First-principles data

| Formula | Case | Method | Remark | Result |
|---|---|---|---|---|
| cleavage of AlH(CH3)2Cl* into AlH(CH3)Cl* and CH3* on γ-TiAl(110) terminated by Al | - | harmonic transition-state theory on r2SCAN+rVV10//rev-vdW-DF2 | the same calculation in rev-vdW-DF2 missed its lab check on barriers; a lower path, on which other bonds change too, may exist; the slab's lower magnetic state isn't used; further bonds break past the saddle | log₁₀(k_−1/s⁻¹), reverse step, per site with θ = 1 for each reacting adsorbate, T = 300 °C 9.3 |
| elementary step SiH3OC(CH3)(CHC(CH3)(O))(ads) → acac(ads) + SiH3(ads) on the Rh(211) surface | acac: acetylacetonate | harmonic transition-state theory on r2SCAN+rVV10//rev-vdW-DF2 | the same calculation in rev-vdW-DF2 missed its lab check on barriers; a bond is so stretched that an adsorbate may be little more than its pieces; the path may rise further; it probably has a faster way to split; only an estimate, as no saddle converged; the slab's lower magnetic state isn't used; further bonds break past the saddle | log₁₀(k_−1/s⁻¹), reverse step, per site with θ = 1 for each reacting adsorbate, T = 300 °C -6.4 |
| surface reaction PtCl(CO)2(a) → PtCl(CO)(a) + CO(a) over Si-terminated PtSi(011) (axes b < a < c) | - | harmonic transition-state theory on r2SCAN+rVV10//rev-vdW-DF2 | the same calculation in rev-vdW-DF2 missed its lab check on barriers; the barrier may be too low, as DFT didn't follow the whole path | log₁₀(k_−1/s⁻¹), reverse step, per site with θ = 1 for each reacting adsorbate, T = 300 °C 3.0 |
| dissociation of adsorbed MoI2 into adsorbed MoI and I on N-precovered Mo(110) (10.7 N atoms per nm²) | slab area 1.12 × 10⁻¹⁴ cm² per cell | harmonic transition-state theory on optB88-vdW//rev-vdW-DF2 | the same calculation in rev-vdW-DF2 missed its lab check on clean surfaces' barriers; the layer rearranges into a lower form than its reference; the surface itself rearranges; the layer has a lower arrangement that the search missed; the barrier may be too high, as the path starts above the reactants' lowest state; the layer rearranges into a higher form than its reference, and a lower one may exist | log₁₀(k_−1/s⁻¹), reverse step, per site with θ = 1 for each reacting adsorbate, T = 300 °C -2.1 |
| surface reaction H2O(ads) + O(ads) → 2 OH(ads) on Co(0001) | - | harmonic transition-state theory on RPBE//rev-vdW-DF2 | - | log₁₀(k_−1/s⁻¹), reverse step, per site with θ = 1 for each reacting adsorbate, T = 300 °C 9.0 |
| the reaction Ru(CH3C(O)CC(CH3)O)(acac)(CO)2* → Ru(acac)(CO)2* + CH3C(O)CC(CH3)O* on Al-terminated RuAl(100) | acac: acetylacetonate | harmonic transition-state theory on rev-vdW-DF2 | this method missed its lab check on barriers; the barrier may be too low, as DFT didn't follow the whole path | log₁₀(k_−1/s⁻¹), reverse step, per site with θ = 1 for each reacting adsorbate, T = 300 °C -0.9 |
| elementary step SiH2OC(CH3)(CHC(CH3)(O))(ads) → acac(ads) + SiH2(ads) on the Ru(10-11) surface | acac: acetylacetonate | harmonic transition-state theory on rev-vdW-DF2 | this method missed its lab check on barriers; the barrier may be too low, as DFT didn't follow the whole path; a reactant or product has no intact minimum | log₁₀(k_−1/s⁻¹), reverse step, per site with θ = 1 for each reacting adsorbate, T = 300 °C 6.3 |
| reaction SiCl2SiCl3* → SiCl3* + SiCl2* on Si-terminated tetragonal MoSi2(112) precovered with 7.3 N per nm² | slab area 1.24 × 10⁻¹⁴ cm² per cell | harmonic transition-state theory on RPBE//rev-vdW-DF2 | the surface itself rearranges; the layer rearranges into a lower form than its reference; the layer has a lower arrangement that the search missed; may include a further rebuilding of the surface; a lower path, on which other bonds change too, may exist | log₁₀(k_−1/s⁻¹), reverse step, per site with θ = 1 for each reacting adsorbate, T = 300 °C -2.8 |
| loss of one I atom from adsorbed SiI3N(CH3)2 to the surface, forming SiI2N(CH3)2* and I*, on Si-terminated Mo3Si(110) | - | harmonic transition-state theory on optB88-vdW//rev-vdW-DF2 | the same calculation in rev-vdW-DF2 missed its lab check on barriers; DFT didn't follow the whole path | log₁₀(k_−1/s⁻¹), reverse step, per site with θ = 1 for each reacting adsorbate, T = 300 °C -4.2; log10 of the reactive sticking coefficient at 300 °C 0.0 |
| the reaction SiFI3* → SiI3* + F* on Si-terminated NbSi2(10-12) | - | harmonic transition-state theory on RPBE//rev-vdW-DF2 | the path may rise further; only an estimate, as no saddle converged | log₁₀(k_−1/s⁻¹), reverse step, per site with θ = 1 for each reacting adsorbate, T = 300 °C 3.0; log10 of the reactive sticking coefficient at 300 °C -11.8 |
| the reaction CH3CH(CH3)NCCHNC(CH)CH3* → CH3CH(CH3)NCCHNC(C)CH3* + H* on Al/Co-terminated CoAl(110) | - | harmonic transition-state theory on RPBE//rev-vdW-DF2 | - | log₁₀(k_−1/s⁻¹), reverse step, per site with θ = 1 for each reacting adsorbate, T = 300 °C 5.3 |
| the reaction Al(CH3)2* + WO2Cl2* → Al(CH3)2Cl* + WO2Cl* on W(110) | - | harmonic transition-state theory on RPBE//rev-vdW-DF2 | only an estimate, as no saddle converged | log₁₀(k_−1/s⁻¹), reverse step, per site with θ = 1 for each reacting adsorbate, T = 300 °C 6.6 |